Simulation summary

r2SCAN+rVV10 on rev-vdW-DF2 geometries run on Cu(110) (clean surface), ordered monolayer of the thiol C10H5F17S (R-SH → RS* + ½ H2, R = 1H,1H,2H,2H-perfluorodecyl), molecular coverage 2.79 nm⁻², 1 per periodic cell (remark: not checked against measurements) finished: work function of the uncoated surface = 4.56 eV
rev-vdW-DF2 run on Ir(111) (clean surface), ordered monolayer of the thiol C7H8S (R-SH → RS* + ½ H2, R = benzyl), molecular coverage 3.93 nm⁻², 2 per periodic cell (remark: not checked against measurements) finished: work function of the uncoated surface = 5.80 eV
rev-vdW-DF2 run on Al(111) (clean surface), ordered monolayer of the thiol C4H10S (R-SH → RS* + ½ H2, R = butyl), molecular coverage 3.63 nm⁻², 1 per periodic cell (remark: not checked against measurements) finished: work function of the uncoated surface = 4.25 eV
BEEF-vdW on rev-vdW-DF2 geometries run on clean θ-TaN(0001) (Ta-terminated), ordered monolayer of the thiol C6H6S (R-SH → RS* + ½ H2, R = phenyl), molecular coverage 3.84 nm⁻², 2 per periodic cell (remark: not checked against measurements) finished: work function of the uncoated surface = 5.25 eV
r2SCAN+rVV10 on rev-vdW-DF2 geometries run on uncovered β-Mo2N (001) surface, ordered monolayer of the carboxylic acid C19H38O2 (R-COOH → RCOO* + ½ H2, R = octadecyl), molecular coverage 3.69 nm⁻², 2 per periodic cell (remark: not checked against measurements; r2SCAN+rVV10's magnetism here may be an artefact) finished: work function of the uncoated surface = 3.80 eV
rev-vdW-DF2 run on bare RuO2(110), ordered monolayer of the carboxylic acid C19H38O2 (R-COOH → RCOO* + H*, R = octadecyl, H* on a surface anion), 2.55 molecules per nm², 1 per cell (remark: not checked against measurements; r2SCAN+rVV10's magnetism here may be an artefact) finished: work function of the uncoated surface = 5.67 eV
optB88-vdW on rev-vdW-DF2 geometries run on clean (100) facet of ZrN, ordered monolayer of the phosphonic acid C4H11O3P (R-PO(OH)2 → RPO3H* + ½ H2, R = butyl), molecular coverage 3.82 nm⁻², 2 per periodic cell (remark: not checked against measurements; noisy by about 0.05 eV) finished: work function of the uncoated surface = 2.70 eV
rev-vdW-DF2 run on bare W(110), ordered monolayer of C6H6O (R-OH → RO* + ½ H2, R = phenyl), 4.04 molecules per nm², 2 per cell (remark: not checked against measurements) finished: work function of the uncoated surface = 5.07 eV
rev-vdW-DF2 run on Au(111) (clean surface), ordered monolayer of the thiol C11H22S (R-SH → RS* + ½ H2, R = undec-10-enyl), molecular coverage 3.92 nm⁻², 2 per periodic cell (remark: not checked against measurements; without the herringbone reconstruction) finished: work function of the uncoated surface = 5.49 eV
r2SCAN+rVV10 on rev-vdW-DF2 geometries run on Ta(110) (clean surface), ordered monolayer of the carboxylic acid C12H24O3 (R-COOH → RCOO* + ½ H2, R = 11-hydroxyundecyl), molecular coverage 4.35 nm⁻², 1 per periodic cell (remark: not checked against measurements) finished: work function of the uncoated surface = 5.01 eV
optB88-vdW on rev-vdW-DF2 geometries run on bare Pt(111), ordered monolayer of the phosphonic acid C2H7O3P (R-PO(OH)2 → RPO3H* + ½ H2, R = ethyl), 5 molecules per nm², 1 per cell (remark: not checked against measurements; noisy by about 0.05 eV) finished: work function of the uncoated surface = 6.01 eV
optB88-vdW on rev-vdW-DF2 geometries run on Mo(110) (clean surface), ordered monolayer of the carboxylic acid C12H25NO2 (R-COOH → RCOO* + ½ H2, R = 11-aminoundecyl), molecular coverage 3.58 nm⁻², 1 per periodic cell (remark: not checked against measurements; noisy by about 0.05 eV) finished: work function of the uncoated surface = 4.85 eV